DFT results

We ran TPSS on a neutral Sn vacancy (next to 4 Al, 1 Ga and 4 Mn) in Mn2GaAlSn2 in P4mm (24-atom cell, from the pure elements) (remark: doubtful: it includes the strain energy of another functional's geometry) and found that its E$_{form}$ is 2.47 eV.
When a (100) slab of LiZr in No. 129 (6.0-Å-thick slab) is calculated with DFT-PBE, the density of states within about 0.2 eV of the Fermi energy is 1.134 states/eV per atom.
We ran PET-MAD-S 1.6 (machine-learned potential) on a (100) slab of Si$_3$CGe$_2$ in No. 44 (7.2-Å-thick slab) and found that its specific surface energy is 1.20 J/m^2.
We ran PET-OMat-S (machine-learned potential) on MoW$_3$Ta$_2$ in No. 35 and found that its mean atomic volume is 16.7 Å^3/atom.